Calculated properties

| crystal | space group | system | functional | remark | result |
|---|---|---|---|---|---|
| amorphous Ga-Zn mixed oxide with a molar Ga-to-Zn ratio of 2:1 | - | O atom (bonded to 2 Ga and 1 Zn; 2.75 Å from the defect) (the lower in shift of 2 such) at an O vacancy (charge 0; the missing O was bonded to 3 Ga; nearest metals Ga at 1.4 Å, Ga at 1.6 Å, Ga at 2.0 Å, Zn at 3.4 Å and Ga at 3.5 Å) | r2SCAN | not checked against measurements; a learned potential made the glass; with the core hole its sign may differ | O 1s BE shift (initial state only) vs. mean O BE of the defect-free film -0.42 eV; initial-state ΔBE(O 1s) vs. the same atom without the defect -0.13 eV |
| m-hafnium(IV) oxide | - | substitutional mercury impurity at the hafnium site, charge -3, spin 1/2, about C1 symmetry, nucleus: Hf with 7 O at 2.06 to 2.21 Å, 3.89 Å from the atom with the most spin | DD-PBE0 on HSE06 geometries | this charge is never the stable one | atomic spin population (Voronoi partitioning) 0.011 electrons |
| an O vacancy with added H near the interface of SiO2 on the polar faces of 4H-SiC | - | 3.1 Å into the amorphous SiO2 from interface 1, the Si face, (0001), of 4H-SiC against SiO2 | HSE06 | one site in one model; not checked against measurements | energy released on binding a free H atom, with the defect in charge state +1 both before and after 4.18 eV; energy released on binding a free H atom, with the defect in charge state 0 both before and after 1.72 eV; E_bind relative to an isolated H atom (Fermi energy at the 4H-SiC VBM, positive for exothermic binding) 3.03 eV; energy released on binding a free H atom with the Fermi level in the middle of the 4H-SiC band gap 2.72 eV |
| O vacancy in the near-interface region of SiO₂ on strained Si₀.₇₅Ge₀.₂₅(001) (matched to Si) | - | within non-crystalline SiO₂, 5.6 Å from interface no. 1 | HSE06 | one site in one model; shallow levels aren't counted | defect charge q stable over the whole Si₀.₇₅Ge₀.₂₅ bandgap 0.00 e |
| rutile (titanium(IV) oxide) | - | substitutional iron impurity at the titanium site, charge -1, spin 5/2, about D2h symmetry, nucleus: Ti with 6 O at 1.92 to 2.00 Å, 2.96 Å from the atom with the most spin, mean of 2 alike | PBEsol on HSE06 geometries | not checked against measurements; the sign means little, as η is near 1 | ⁴⁷Ti QCC 17.0 MHz |
| distorted cubic TaN(100) without adsorbates | - | N atom (bonded to 2 C and Ta, and to Ta of the surface; N-C 1.47 Å, N-Ta 2.49 Å, N-surface Ta 2.23 Å) of intact adsorbed Ta(NMe2)5, at a coverage of 0.65/nm² | r2SCAN ΔSCF on r2SCAN+rVV10 geometries | not checked against measurements; the thin slab distorts; the surface is metastable, as it has a lower form; partly dissociated, with a bond stretched by over 18%; the slab is probably too thin, so it may be 0.4 eV off | core-level N 1s binding-energy shift (relative to N bonded to 2 C and Ta in gaseous Ta(NMe2)5, a mean over 5 such atoms, after adding the adsorbate-free surface's work function) -0.72 eV; initial-state part of the N 1s shift (relative to N bonded to 2 C and Ta in gaseous Ta(NMe2)5, a mean over 5 such atoms, after adding the adsorbate-free surface's work function) 1.03 eV; final-state (screening) part of the N 1s shift (relative to N bonded to 2 C and Ta in gaseous Ta(NMe2)5, a mean over 5 such atoms, after adding the adsorbate-free surface's work function) -1.75 eV |
| CuAu-ordered GaAlAs2 | P-4m2 | Nb on Ga's site, an ordered alloy | HSE06 | - | no-phonon line energy for electron trapping by the defect in charge state +1 1.34 eV; Franck-Condon shift dFC for capture of an electron by a center of charge +1 0.15 eV; average phonon energy for electron capture in charge state +1 33 meV; lower limit of the Huang-Rhys parameter for electron capture at q = +1 4.5; classical NMP barrier (e⁻ capture, initial charge state +1) 2.43 eV; emission peak energy for radiative electron capture in charge state +1 1.20 eV |
| tetragonal strontium titanium trioxide | No. 140 | substitutional silver impurity at the titanium site, charge -1, spin 1, about C1 symmetry, nucleus: Sr with 12 O at 2.60 to 2.98 Å, 3.37 Å from the atom with the most spin, mean of 4 alike | DD-PBE0 on HSE06 geometries | some of the distortion may be the host's own | electric quadrupole coupling constant of strontium-87 -8.17 MHz; atomic spin population (Voronoi partitioning) -0.002 electrons |